Calculations on NaBC (space group P6$_3$/mmc) with r2SCAN+rVV10 yield a density of 2.71 g/cm³, a decomposition energy (negative if stable) of 6 meV per atom and an E$_{coh}$ per atom of 5.18 eV/atom.
With RPA, on RPBE's structures, we obtain for the (011) surface of orthorhombic PtSi (space group Pnma) (sites: 1) a hydrogen adsorption energy in the random phase approximation of -0.72 eV.
Calculations on Zn$_2$P$_2$S$_6$ (space group C2/m) with HSE06 yield a calculated E$_{gap}$ of 3.2 eV. Experiment gives it an optical gap of 3.4 eV.
With r2SCAN, we obtain for H at an interstitial site in TmPdGa (space group Pnma) (remark: 4f moments left out) an interstitial hydrogen binding energy of 0.12 eV, a volume change on inserting one H atom of 3.1 Å³ and a Δμ$_{tot}$ of the cell upon incorporation of a single H atom of 0.00 μ_B.
With r2SCAN, we obtain for orthorhombic LiGaS$_2$ a density of 2.91 g/cm³, a decomposition energy (negative if stable) of -103 meV per atom and an E$_{coh}$ per atom of 3.77 eV/atom. When LiGaS2 (Pna21) is measured, the density is 2.94 g/cm³ (calculated X-ray density).
With r2SCAN, we obtain for Fe$_3$Ni$_6$Zn (space group P2$_1$/m) a density of 8.72 g/cm³, a decomposition energy (negative if stable) of 34 meV per atom, an E$_{coh}$ per atom of 4.45 eV/atom and a DOS at E$_F$ of 0.59 per eV per atom.
Calculations on the (100) surface of Sb4Te3Se3 (space group Cm) with r2SCAN+rVV10 (remark: from the mean of two unlike faces) yield an electron affinity E$_{ea}$ calculated with a semilocal XC functional of 4.51 eV and an ionisation potential from a semi-local functional of 4.67 eV.
Calculations on AgZn$_2$InS$_4$ (space group I$\bar{4}$2m) with a fit to the RPA's screening (on r2SCAN's bands) yield an inverse screening length of 1.25 Å⁻¹.
Calculations on CuGaTeS (space group Cc) with r2SCAN yield a mean atomic volume of 23 Å³ per atom.
Calculations on NaCa$_7$V$_8$O$_{16}$ (space group C2/m) with HSE06 yield a maximum on-site magnetic moment of 2.20 μ_B, a magnetisation μ$_{0M}$ of 0.16 T and a magnetic energy difference ΔE = E$_{other}$ − E$_{FM}$ (lowest-energy other order) of -118 meV per magnetic atom.
Calculations on the (10$\bar{1}$3) face of CsCu$_3$S$_2$ (space group P$\bar{3}$m1) with r2SCAN yield an E$_{surf}$ of 0.3 J m-2.
With r2SCAN, we obtain for Re$_2$Co$_{21}$B$_6$ (space group Fm$\bar{3}$m) a maximum on-site magnetic moment of 2.11 μ_B, a magnetisation μ$_{0M}$ of 0.99 T, a magnitude of the spin polarization at the Fermi level of 56 % and a magnetic energy difference ΔE = E$_{other}$ − E$_{FM}$ (lowest-energy other order) of 19 meV per magnetic atom.
With r2SCAN, we obtain for HfZr5N5 (space group C2/m) a formation energy of -1.8 eV/atom.
With the study of a defect (r2SCAN, against HSE06's band edges), we obtain for Ag at an interstitial site in Ba$_2$Si$_3$O$_8$ (space group P2$_1$) a defect formation energy E$_f$ (E$_F$ at midgap, most favorable chemical potentials) of 2.03 eV and a ΔE$_f$ of the interstitial (E$_F$ at mid-gap, μ of the pure element) of 2.03 eV.
With r2SCAN, we obtain for Ru$_2$CrSi (space group Fm$\bar{3}$m) a shear elastic modulus of 166 GPa and a Young's modulus of 414 GPa.
Calculations on Cs₈Cd₇In₈RuF₄₈ (space group No. 8) with r2SCAN yield a density of 4.86 g/cm³, a decomposition energy (negative if stable) of 27 meV per atom and an E$_{coh}$ per atom of 3.86 eV/atom.
With r2SCAN, we obtain for the (110) surface of SrLu2O4 (space group Cmcm) an E$_{surf}$ of 1.3 J m-2.
Calculations on Mg$_3$V$_2$O$_8$ (space group Cmce) with r2SCAN yield an electronic dielectric permittivity ε$_{el}$ (r2SCAN meta-GGA) of 3.56.
Calculations on Hf$_3$ZrN$_2$ (space group C2/m) with r2SCAN yield a surface energy γ of the lowest-energy face in its most stable termination at the nitrogen-rich limit of 1.77 J m-2 and a work function of the most stable termination of the lowest-energy surface in the N-rich limit of 3.93 eV.
With PBEsol, we obtain for CuAl$_7$Ti$_8$N$_{16}$ (space group P$\bar{1}$) a shear elastic modulus of 177 GPa and a Young's modulus of 437 GPa.
With r2SCAN+rVV10, we obtain for Ba$_2$NiZn (space group R3m) a shear elastic modulus of 6 GPa and a Young's modulus of 17 GPa.
Calculations on Zn$_2$HfO$_4$ (space group P4$_1$22) with the study of doping limits (r2SCAN, against HSE06's band edges) yield a Fermi-level limit for hole doping, measured upward from the top of the valence band of 1.85 eV, an E$_{CBM}$ − E$_{pin}$ for n-type doping of 0.71 eV and a lower of the two doping limits, each measured into the gap from its band edge of 0.71 eV.
With r2SCAN, we obtain for the (031) face of NbGe (space group Immm) a work function φ of 4.5 eV.
With HSE06, we obtain for CuAlSnSe4 (space group I-4) a calculated E$_{gap}$ of 1.6 eV. Experiment gives CuAlSnSe4 (tetragonal) a band gap of 1.9 eV.